DFT results

1. Sc4PSe3 in Pm-3m, ε_biax = +1% in the (111) plane: r2SCAN wavenumber of the lowest-lying optical phonon at the Brillouin zone centre (negative if imaginary) 80.97 cm-1
2. VF5 in Cc, under an applied pressure of 0.5 GPa: HSE06+D3(BJ) wavenumber of the lowest-lying optical phonon at the Brillouin zone centre (negative if imaginary) -32.99 cm-1